DFT results

Task: estimate the GGA-PBEsol result for CoNiAg2Cu4 (P4/nmm).
Answer: near-Fermi-level density of states (DOS, window half-width ≈ 0.4 eV) 0.799 states/eV per atom, spin polarization P close to the Fermi level -44.53 % and largest on-site spin moment 1.476 μ_B

Task: estimate the r²SCAN result for Ag substituting for Cu in La2CuAl7 (P4mm) (1 in 4).
Answer: near-Fermi-level density of states (DOS, window half-width ≈ 0.4 eV) 0.345 states/eV per atom

Task: estimate the rev-vdW-DF2 result for Ga replacing Ge (next to 1 Mo, 5 Si and 4 W) in ordered W₀.₅Mo₀.₅GeSi (P4mm) (6.25% Ga doping).
Answer: near-Fermi-level density of states (DOS, window half-width ≈ 0.4 eV) 0.196 states/eV per atom

Task: estimate the RPBE result for AlGaAs2 (P4/mmm).
Answer: near-Fermi-level density of states (DOS, window half-width ≈ 0.4 eV) 0.474 states/eV per atom

Task: estimate the GGA-PBEsol result for Co2 Ge1 Pt1 Si2 Ti3 (Amm2).
Answer: near-Fermi-level density of states (DOS, window half-width ≈ 0.4 eV) 0.758 states/eV per atom and energy relative to the composition-weighted average of Ti₃Co₃GeSi₂ and Ti₃Pt₃GeSi₂ in their P31m forms -1.712 meV atom⁻¹

Task: estimate the GGA-PBE result for a neutral interstitial O atom in rocksalt HfN (32 atoms per supercell).
Answer: near-Fermi-level density of states (DOS, window half-width ≈ 0.4 eV) 0.301 states/eV per atom

Q: What does GGA-PBEsol give for ordered Hf₀.₇₅Zr₀.₂₅AlN₂ (P3̄m1)?
A: The near-Fermi-level density of states (DOS, window half-width ≈ 0.4 eV) is 0.225 states/eV per atom.

Task: estimate the GGA-PBE result for TaNb2Ge6 (C222).
Answer: near-Fermi-level density of states (DOS, window half-width ≈ 0.4 eV) 0.357 states/eV per atom and energy relative to the composition-weighted average of TaGe₂ and NbGe₂ in their P6222 forms -1.196 meV atom⁻¹

Task: estimate the PBE+D3(BJ) result for the neutral Te vacancy in ordered HfS₁.₅Te₀.₅ (P3m1) (24 atoms per supercell).
Answer: near-Fermi-level density of states (DOS, window half-width ≈ 0.4 eV) 0.337 states/eV per atom

Task: estimate the r²SCAN result for V substituting for W in WReO6 (Fm-3m) (1 in 4) (remark: doubtful).
Answer: near-Fermi-level density of states (DOS, window half-width ≈ 0.4 eV) 0.143 states/eV per atom

Q: What does GGA-PBE give for Ga2 Sr1 (P6/mmm)?
A: The near-Fermi-level density of states (DOS, window half-width ≈ 0.4 eV) is 0.456 states/eV per atom.

Q: What does GGA-PBE give for the neutral vacancy in beta-tin Si (I4₁/amd) (32 atoms per supercell) (remark: doubtful: the k-mesh, or the interpolation on it, may be too coarse)?
A: The near-Fermi-level density of states (DOS, window half-width ≈ 0.4 eV) is 0.366 states/eV per atom.

Task: estimate the DFT-LDA result for Ga replacing Al in Al2 Co1 (P3̄m1) (12.5% Ga doping).
Answer: near-Fermi-level density of states (DOS, window half-width ≈ 0.4 eV) 0.694 states/eV per atom, spin polarization P close to the Fermi level -5.24 %, net μ_spin per cell 0.813 μ_B and largest on-site spin moment 0.229 μ_B

Task: estimate the optB88-vdW result for ordered Ba₀.₅Sr₀.₅ZnGe (P6̄m2).
Answer: near-Fermi-level density of states (DOS, window half-width ≈ 0.4 eV) 0.401 states/eV per atom

Task: estimate the r²SCAN result for Al5 Co4 Nb1 Ti2 (Pm).
Answer: near-Fermi-level density of states (DOS, window half-width ≈ 0.4 eV) 0.730 states/eV per atom and energy relative to the composition-weighted average of Ti₃Co₄Al₅ and Nb₃Co₄Al₅ in their Pm forms 5.780 meV atom⁻¹

Task: estimate the r²SCAN result for Ti replacing Zr in Si2 Ta1 Zr1 (R3̄m) (1-in-7 replacement).
Answer: near-Fermi-level density of states (DOS, window half-width ≈ 0.4 eV) 0.486 states/eV per atom